Simulation summary

| formula | symmetry | method | nearest neighbours (Co–Zn) [Å] | nearest neighbours (Co–Co) [Å] | nearest neighbours (Zn–Zn) [Å] |
|---|---|---|---|---|---|
| Co5Zn3 | Cmmm | r²SCAN | 2.50 | 2.51 | 2.52 |